Computed values

Calculations on the aqueous etch step in which H2O cleaves the Ge-Ge bond of Ge(SiH$_{3}$)$_{2}$(OH)-GeH$_{3}$ (cluster model of SiGe) (3 further explicit waters, in pure water, an alternative to the lowest path found, direct path with no adduct) with r2SCAN-D4/SMD//B3LYP-D4 (remark: this method missed its lab check; the vibrations don't confirm a saddle; ωB97M-V's barriers for Ge and SiGe are far above those from measured etch rates) yield a Gibbs energy barrier at 25 °C (largest rise from the reactants or any minimum reached first) of 138.9 kJ/mol. Calculations on surface-bound Ru(CH$_{2}$C(CH)CH$_{2}$)(CO)$_{3}$ on ruthenium (10$\bar{1}$5) with optB88-vdW//rev-vdW-DF2 (remark: the same calculation in rev-vdW-DF2 missed its lab check; some starts fell apart, so it may be short-lived) yield a formation energy (against Ru(s), CH4(g), H2O(g) and H2(g)) of 5.34 eV. With DD-RSH-CAM, we obtain for the point defect Li$_{\mathrm{i}}$ in silicon carbodiimide nitride (Aea2, no. 41) a distance from the Li atom to its nearest neighbour, N (charge +1) of 2.16 Å. With DFT (r2SCAN), we obtain for Ge-doped polar orthorhombic Hf$_{0.5}$Zr$_{0.5}$O$_{2}$ (Pca2₁) with Ge on 6.25% of cation sites (stress-free, one quasi-random Hf15Zr15Ge2O64 cell, single domain, axis 1 the long one and 3 along the polarization as counted from fluorite) (remark: not checked against measurements) a piezoelectric constant e33 of -1.75 C/m², a piezoelectric constant e31 of -2.86 C/m², a piezoelectric constant e32 of -1.84 C/m², a piezoelectric constant e15 of -0.56 C/m² and a piezoelectric constant e24 of 0.85 C/m².